First-principles data

r2SCAN+rVV10 gives (0001)-oriented wurtzite Al0.67Sc0.33N between short-circuited titanium-terminated TiN(111) electrodes (8 cation planes thick, ordered alloy with zigzag chains of the rarer cation, rock-salt TiN strained to fit the film, abrupt single-domain model, polarized from bottom to top, with one added H atom in the layer of cation plane 4 from the bottom, one per 55 Å², neutral cell, planes counted from the interface that the polarization points away from) (remark: not checked against measurements; the electrode is strained by up to 5.6%) a DOS(EF) of cation plane 7 of 0.0051 per eV per cation and a DOS(EF) of cation plane 8 of 0.017 per eV per cation.